Calculated properties

DFT-r2SCAN gives alpha-Ga a lowest optical phonon at the zone centre (negative if imaginary) of 70.08 cm⁻¹, an electron-phonon coupling constant λ of 0.367 and an electrons' mean free path at 300 K of 15.54 nm. As measured, Ga (Cmce) has an electron–phonon coupling constant of 0.42 (by McMillan's formula, from superconducting Tc).
rigid-ion Morse (force field) predicts that alpha-LiAlO2 [R-3m, no. 166] (uniaxial [0001] strain of -1.5%) has a lowest optical phonon at the zone centre (negative if imaginary) of 317.1 cm⁻¹.
DFT-PBEsol gives L10 PdZn [P4/mmm] a lowest optical phonon at the zone centre (negative if imaginary) of 180.2 cm⁻¹.
DFT-PBEsol gives HfWMoC3 [P3m1, no. 156] a lowest optical phonon at the zone centre (negative if imaginary) of 72.83 cm⁻¹.